First-principles data

According to DFT (PBEsol), ZrCo<sub>6</sub>SiGe<sub>5</sub> (space group P6mm) (P = 10 GPa) has a mean atomic volume of 12.1 Å^3/atom.
At the PET-MAD-S 1.6 (machine-learned potential) level, Al<sub>2</sub>GaBAs<sub>4</sub> (space group Cm) (P = 2 GPa) shows a mean atomic volume of 20.2 Å^3/atom.
At the DFT (PBE) level, Au<sub>4</sub>V<sub>6</sub>K (space group Fddd) shows a mean atomic volume of 18.8 Å^3/atom.
According to DFT (r2SCAN), VTi<sub>2</sub>ZrSi<sub>4</sub> (space group Pmmm) (P = 12 GPa) has a mean atomic volume of 13.8 Å^3/atom.